{"compound": "MoZr3N4", "space_group": "#65", "method": "PET-OMat-S (machine-learned potential)", "ΔEf [eV/atom]": -1.41}
{"compound": "MoZrN2", "space_group": "#156", "method": "PET-OMat-S (machine-learned potential)", "ΔEf [eV/atom]": -0.87}
{"compound": "CdPdY", "space_group": "#216", "method": "PBE", "ΔEf [eV/atom]": -0.56}
{"compound": "ZrMoSe2Te2", "system": "sheet", "method": "PBE", "ΔEf [eV/atom]": -0.62}
{"compound": "AlBN2", "space_group": "#187", "method": "PBE+D3", "ΔEf [eV/atom]": -0.42}
{"compound": "TiSiN2O", "space_group": "#9", "method": "r²SCAN", "ΔEf [eV/atom]": -1.93}
{"compound": "Ni2LaAs2", "space_group": "#129", "method": "PBE", "ΔEf [eV/atom]": -0.87}
{"compound": "Ta2SrLi2Se7", "space_group": "#139", "method": "PBE", "ΔEf [eV/atom]": -0.90}